MgTi2S4 [No. 156]
functional: vdW-DF-cx
ρ: 3.38 g/cm^3
energy above the lowest-energy combination of other phases: 148 meV per atom
DOS at EF: 0.79 per eV per atom

Sr2AlNbO6 [Fm-3m]
functional: r²SCAN
ρ: 5.50 g/cm^3
energy above the lowest-energy combination of other phases: -47 meV per atom
cohesive energy Ec: 6.35 eV atom⁻¹

Cu3NbTe2S2 [No. 35]
functional: r2SCAN+rVV10
ρ: 5.47 g/cm^3
energy above the lowest-energy combination of other phases: 39 meV per atom
cohesive energy Ec: 4.30 eV atom⁻¹

KSr5TaO8 [No. 71]
functional: r²SCAN
ρ: 5.12 g/cm^3
energy above the lowest-energy combination of other phases: 135 meV per atom
cohesive energy Ec: 5.55 eV atom⁻¹

ZrGeTe [No. 129]
functional: r2SCAN+rVV10
ρ: 7.07 g/cm^3
energy above the lowest-energy combination of other phases: -59 meV per atom
cohesive energy Ec: 5.10 eV atom⁻¹
DOS at EF: 0.18 per eV per atom
measured: density = 7.51 g/cm³ (tetragonal, directly measured, not X-ray)

KPt [Cmcm]
functional: PBE
ρ: 5.97 g/cm^3
energy above the lowest-energy combination of other phases: 104 meV per atom
cohesive energy Ec: 3.24 eV atom⁻¹
DOS at EF: 0.66 per eV per atom

Bi2SiO5 [Cmc21]
functional: r²SCAN
ρ: 7.82 g/cm^3
energy above the lowest-energy combination of other phases: 11 meV per atom
cohesive energy Ec: 4.91 eV atom⁻¹

BaPdAs [No. 194]
functional: r2SCAN+rVV10
ρ: 6.85 g/cm^3
energy above the lowest-energy combination of other phases: -39 meV per atom
cohesive energy Ec: 4.31 eV atom⁻¹
DOS at EF: 0.62 per eV per atom

PbThF8 [No. 18]
functional: r2SCAN+rVV10
ρ: 7.84 g/cm^3
cohesive energy Ec: 4.92 eV atom⁻¹

Pb2LuNbO6 [No. 146]
functional: r²SCAN
ρ: 8.97 g/cm^3
energy above the lowest-energy combination of other phases: 35 meV per atom
cohesive energy Ec: 5.83 eV atom⁻¹

NbPt2 [Immm]
functional: PBE
ρ: 16.61 g/cm^3
energy above the lowest-energy combination of other phases: -49 meV per atom
cohesive energy Ec: 6.74 eV atom⁻¹
DOS at EF: 0.58 per eV per atom

CeBi2O4S [No. 123]
functional: r2SCAN+U
ρ: 8.38 g/cm^3
energy above the lowest-energy combination of other phases: 22 meV per atom

LiCo2O4 [P2/m]
functional: r2SCAN+U
ρ: 4.83 g/cm^3
energy above the lowest-energy combination of other phases: 48 meV per atom

TmNi2P2 [Pnma]
functional: r²SCAN
ρ: 7.83 g/cm^3
energy above the lowest-energy combination of other phases: 15 meV per atom
DOS at EF: 0.52 per eV per atom

TlPb2O2Cl3 [No. 12]
functional: optB86b-vdW
ρ: 6.90 g/cm^3
energy above the lowest-energy combination of other phases: 22 meV per atom

LiAuF6 [No. 148]
functional: r2SCAN+rVV10
ρ: 5.69 g/cm^3
energy above the lowest-energy combination of other phases: -128 meV per atom
cohesive energy Ec: 3.01 eV atom⁻¹

BOF [No. 45]
functional: r2SCAN+D4
ρ: 2.75 g/cm^3

Cd3Sb4O12F2 [No. 166]
functional: r²SCAN
ρ: 6.44 g/cm^3
energy above the lowest-energy combination of other phases: 5 meV per atom
cohesive energy Ec: 4.02 eV atom⁻¹

Rb2ZrO3 [No. 64]
functional: r²SCAN
ρ: 3.88 g/cm^3
energy above the lowest-energy combination of other phases: 91 meV per atom
cohesive energy Ec: 5.19 eV atom⁻¹

Th2AsTe2 [Cmcm]
functional: r²SCAN
ρ: 8.30 g/cm^3
cohesive energy Ec: 5.25 eV atom⁻¹
DOS at EF: 0.283 per eV per atom

rock salt LaO
functional: r²SCAN
ρ: 7.54 g/cm^3
energy above the lowest-energy combination of other phases: 13 meV per atom
cohesive energy Ec: 6.44 eV atom⁻¹
DOS at EF: 0.52 per eV per atom

sudovikovite (PtSe2)
functional: r2SCAN+rVV10
ρ: 9.23 g/cm^3
energy above the lowest-energy combination of other phases: -106 meV per atom
cohesive energy Ec: 4.28 eV atom⁻¹
DOS at EF: 0.08 per eV per atom
measured: density = 9.53 g/cm³

tetragonal ZrOS
functional: r²SCAN
ρ: 5.60 g/cm^3
cohesive energy Ec: 6.60 eV atom⁻¹
measured: ZrOS (cubic, P213): density = 4.87 g/cm³

NiS2 [Pbca], no spin
functional: r2SCAN+rVV10
ρ: 4.22 g/cm^3
cohesive energy Ec: 4.05 eV atom⁻¹
DOS at EF: 0.112 per eV per atom
measured: NiS2 (vaesite, Pa-3): density = 4.435 g/cm³ (298 K, X-ray cell volume)

BaCa2N2 [No. 164]
functional: r²SCAN
ρ: 4.08 g/cm^3
energy above the lowest-energy combination of other phases: 72 meV per atom
cohesive energy Ec: 3.92 eV atom⁻¹

CrB-type ThIr
functional: PBE
ρ: 14.91 g/cm^3
cohesive energy Ec: 7.81 eV atom⁻¹
DOS at EF: 0.64 per eV per atom

Zr8P9Se7 [No. 99]
functional: r2SCAN+rVV10
ρ: 5.95 g/cm^3
energy above the lowest-energy combination of other phases: 21 meV per atom
cohesive energy Ec: 5.40 eV atom⁻¹
DOS at EF: 0.28 per eV per atom

Cs3ScICl5 [No. 15]
functional: r2SCAN+rVV10
ρ: 3.55 g/cm^3
energy above the lowest-energy combination of other phases: 34 meV per atom
cohesive energy Ec: 3.78 eV atom⁻¹

NaBS2 [No. 167]
functional: r²SCAN
ρ: 1.99 g/cm^3
cohesive energy Ec: 4.20 eV atom⁻¹

Hf3B6H [No. 146], spin polarization neglected
functional: r²SCAN
ρ: 10.92 g/cm^3
DOS at EF: 0.18 per eV per atom

Sr2CoMnO6 [No. 225]
functional: r2SCAN+U
ρ: 5.63 g/cm^3
energy above the lowest-energy combination of other phases: 62 meV per atom
DOS at EF: 0.41 per eV per atom

KAl2SbO6 [No. 12]
functional: r²SCAN
ρ: 3.60 g/cm^3
cohesive energy Ec: 5.25 eV atom⁻¹